Zr3Cu4Si2 on diamond(110) by r2SCAN with HSE06 band edges (remark: this method failed its lab check) → electron injection barrier 4.29 eV, hole injection barrier 1.01 eV
Pm-3m LaB6(111) on R-3 CaPdF6(01-12) by r2SCAN+rVV10 with HSE06 band edges (remark: this method failed a lab check: a barrier's change between two metals on one substrate) → electron injection barrier 0.81 eV, hole injection barrier 3.62 eV
titanium aluminide (101)/hexagonal molybdenum ditelluride (0001) contact by r2SCAN+rVV10 with HSE06 band edges (remark: this method failed a lab check: a barrier's change between two metals on one substrate) → electron injection barrier 0.34 eV, hole injection barrier 0.87 eV
Cmcm NiB(110) on Pca21 CoAsS(010) by r2SCAN+rVV10 with HSE06 band edges (remark: this method failed a lab check: a barrier's change between two metals on one substrate) → electron injection barrier 0.76 eV, hole injection barrier 1.03 eV
praseodymium hexaboride (111)/boron subarsenide (0001) contact by r2SCAN+rVV10 with HSE06 band edges (remark: this method failed a lab check: a barrier's change between two metals on one substrate; 4f levels left out) → electron injection barrier 2.74 eV, hole injection barrier 0.65 eV
film of a-TaO1.82N0.45 on Ga2AsP by r2SCAN with hybrid band edges (remark: a learned potential made the glass; this method failed its lab check) → conduction band offset (barrier for electrons) 0.449 eV, valence band offset (barrier for holes) 1.912 eV
Gd2BiO2(001)/indium sulfide (001) contact by r2SCAN+rVV10 with HSE06 band edges (remark: this method failed a lab check: a barrier's change between two metals on one substrate; 4f levels left out) → electron injection barrier -0.15 eV, hole injection barrier 2.08 eV
yttrium tetraboride (100)/SrIn2P2(0001) contact by r2SCAN+rVV10 with HSE06 band edges (remark: this method failed a lab check: a barrier's change between two metals on one substrate) → electron injection barrier 0.30 eV, hole injection barrier 0.71 eV
monolayer WSe2 on Ag(100) by r2SCAN+rVV10 with HSE06 band edges (remark: this method failed a lab check: a barrier's change between two contacts, against spectra) → electron injection barrier 0.589 eV, hole injection barrier 1.16 eV
zinc oxide (0001) with a ZrPd3 overlayer by r2SCAN with HSE06 band edges (remark: this method failed its lab check) → electron injection barrier -1.09 eV, hole injection barrier 3.58 eV
gallium nitride (000-1) with a diplatinum silicide overlayer by r2SCAN with HSE06 band edges (remark: this method failed its lab check) → electron injection barrier 1.02 eV, hole injection barrier 2.13 eV
H-terminated diamond(111) with a MnCoSi overlayer by r2SCAN with HSE06 band edges (remark: this method failed its lab check) → electron injection barrier 4.77 eV, hole injection barrier 0.52 eV